Computed values

formula & symmetry & system & method & remark & E$_{surf}$ [J/m2] \\
\hline
WB3 & P63/mmc & (10-13) surface & r²SCAN & - & 3.16 \\
monoclinic Mo$_7$N$_{12}$Ta & No. 8 & (11$\bar{3}$) facet & r²SCAN & - & 2.16 \\
Mo2C & Pbcn & (110) surface & r²SCAN & - & 2.99 \\
cubic Al$_2$CNb$_3$ & No. 213 & (211) facet & r²SCAN & - & 2.53 \\
KInO2 & Pna21 & (210) surface & r²SCAN & perhaps lowered by a distortion & 0.82 \\
V2Re & P42/mnm & (110) surface & r²SCAN & - & 2.85 \\
rhombohedral As$_6$K$_{14}$OZn$_3$ & No. 148 & (11$\bar{2}$0) facet & r²SCAN+rVV10 & - & 0.33 \\
monoclinic Mg$_3$N$_7$Zr$_4$ & No. 12 & (20$\bar{3}$) facet & r²SCAN & - & 1.36 \\
monoclinic Er$_2$Ga$_3$Pt$_9$ & No. 15 & (010) facet & r²SCAN & - & 1.54 \\
hexagonal Al$_{12}$O$_{17}$ & No. 186 & (0001) facet & r²SCAN & may be polar & 0.77 \\
orthorhombic Ni$_3$Sc & No. 26 & (121) facet & r²SCAN & - & 2.10 \\
luzonite-type As$_4$GaIn$_3$ & No. 215 & (110) facet & r²SCAN+rVV10 & - & 0.71 \\
triclinic AgMg$_3$Te$_5$Tl & No. 1 & (03$\bar{2}$) facet & r²SCAN+rVV10 & - & 0.43 \\
monoclinic Ga$_3$In$_2$Na$_5$O$_{10}$ & No. 12 & (151) facet & r²SCAN & - & 0.72 \\
Ta3Ir4Al2Sb3 & P-43m & (221) surface & r²SCAN+rVV10 & may be polar & 2.22 \\
delta′-Ti2N & I41/amd & (101) surface & PBEsol & - & 2.68 \\